First-principles data

compound, symmetry, system, functional, E_vac − E_F [eV]
magnesium vanadium molybdenum nitride Mg2V3Mo6N12, "P-31m, #162", (11-24) slab, PBEsol, 3.92
Cs2SrAu2Bi2 intermetallic, "I41/amd, #141", (001) slab, r2SCAN+rVV10, 2.60